{"formula": "rhombohedral ordered Ga₀.₅Al₀.₅As₀.₂₅Sb₀.₇₅", "sg": "R3m, rhombohedral", "case": "-1.5% strain applied along the [0001] axis", "xc": "DFT (PBEsol)", "remark": "without LO-TO splitting", "ω_max(Γ) [cm-1]": 335}
{"formula": "rhombohedral Nb₄WCN₄", "sg": "R3m, rhombohedral", "xc": "PET-OMat-S (machine-learned potential)", "Voigt–Reuss–Hill shear modulus [GPa]": 96.65, "modulus of elasticity (Hill average) [GPa]": 261.2, "C11 [GPa]": 410.8, "C12 [GPa]": 231.4, "C13 [GPa]": 241.2, "C33 [GPa]": 388.2}
{"formula": "orthorhombic ordered PbZr₀.₅Ti₀.₅O₃", "sg": "Pmm2, orthorhombic", "case": "-0.75% equibiaxial strain in (100)", "xc": "DFT (PBE)", "remark": "doubtful", "electron effective mass [m0]": 0.33}
{"formula": "orthorhombic Hf₂WRuN₄", "sg": "Pmmm, orthorhombic", "xc": "PET-OMat-S (machine-learned potential)", "Voigt–Reuss–Hill shear modulus [GPa]": 112.8, "modulus of elasticity (Hill average) [GPa]": 296.0, "Poisson's ratio (Voigt–Reuss–Hill average)": 0.312, "longitudinal sound velocity vl (polycrystalline) [km s⁻¹]": 5.569, "polycrystalline shear wave velocity [km s⁻¹]": 2.909, "elastic-constant Debye temperature TD [K]": 437.4}
{"formula": "Mo2ZrVSe8", "sg": "P-3m1", "xc": "rVV10", "volume [Å³ per atom]": 22.1}
{"formula": "trigonal NbMoCN", "sg": "P3m1, trigonal", "xc": "AM05", "formation energy from the elements [eV atom⁻¹]": -0.51}
{"formula": "AgCuAl2", "sg": "P4mm", "xc": "DFT (r2SCAN)", "average DOS within approximately ±0.2 eV of the Fermi level [states/eV per atom]": 0.345}
{"formula": "CsAgF₃ perovskite", "case": "+1.5% equibiaxial strain in (001)", "xc": "DFT (PBE)", "εzz (z normal to the (001) plane) [%]": -0.818}
{"formula": "trigonal In₃Ga₂SbN₆", "sg": "P3m1, trigonal", "xc": "DFT (PBE)", "density ρ [g/cm³]": 6.312, "mean nearest-neighbor separation [Å]": 2.086, "cell length a [Å]": 3.459, "lattice parameter c [Å]": 17.51, "average nearest-neighbor distance at the 4-coordinate Sb site [Å]": 2.321}
{"formula": "GeSiN2", "sg": "R3m", "xc": "PET-MAD-S 1.6+D3(BJ) (machine-learned potential)", "formation energy from the elements [eV atom⁻¹]": -0.59}
{"formula": "trigonal GeSc₄Te₇", "sg": "P3̄m1, trigonal", "xc": "rev-vdW-DF2", "calculated E_gap [eV]": 0.39}
{"formula": "orthorhombic NbRu", "sg": "Cmmm, orthorhombic", "xc": "DFT (PBEsol)", "density ρ [g/cm³]": 10.42, "mean nearest-neighbor separation [Å]": 2.643, "cell length a [Å]": 3.261, "b lattice parameter [Å]": 4.558, "lattice parameter c [Å]": 4.159, "shortest interatomic distance involving Ru [Å]": 2.643}
{"formula": "AuAlAsI", "sg": "R3m", "case": "+1.6% biaxial strain in the (0001) plane", "xc": "RPBE", "calculated minimum vertical band gap [eV]": 1.045}
{"formula": "SiGe", "sg": "P63/mmc", "xc": "DFT (LDA)", "calculated minimum vertical band gap [eV]": 0.642}
{"formula": "tetragonal GdNi₉Si₄", "sg": "I4/mcm, tetragonal", "xc": "PBE+U", "cell length a [Å]": 7.786, "lattice parameter c [Å]": 11.38}
{"formula": "VNbO4", "sg": "Cmmm", "xc": "DFT (PBEsol)", "net magnetization [μ_B/atom]": 0.30}
{"formula": "Cd2Zn", "sg": "P63/mmc", "case": "at 6 GPa", "xc": "DFT (PBE)", "calculated E_gap [eV]": 0.00}
{"formula": "PbCdSeTe", "sg": "R3m", "case": "+0.8% uniaxial strain along [0001]", "xc": "DFT (r2SCAN)", "remark": "without LO-TO splitting", "ω_max(Γ) [cm-1]": 133}
{"formula": "tetragonal PbGeC₂", "sg": "P4̄m2, tetragonal", "xc": "DFT (PBEsol)", "calculated E_gap [eV]": 0.45}
{"formula": "monoclinic InSbTe₃", "sg": "Cc, monoclinic", "xc": "DFT (LDA)", "calculated minimum vertical band gap [eV]": 0.644}
{"formula": "TlBr (thallium(I) bromide)", "case": "two-dimensional crystal", "xc": "DFT (r2SCAN)", "EA [eV]": 2.04}
{"formula": "HfSiTe (hafnium silicon telluride)", "case": "two-dimensional crystal", "xc": "DFT (PBEsol)", "remark": "doubtful", "average DOS within approximately ±0.2 eV of the Fermi level [states/eV per atom]": 0.315}
{"formula": "InNbS₄", "case": "two-dimensional crystal", "xc": "DFT (PBE)", "valence band maximum below the vacuum level [eV]": 6.14}
{"formula": "CaF2-type nickel disilicide", "case": "-2.4% strain along the [001] axis, no transverse cell relaxation", "xc": "PET-OMAD-S (machine-learned potential)", "softest optical mode frequency at q = 0 (negative if unstable) [cm-1]": 321.9}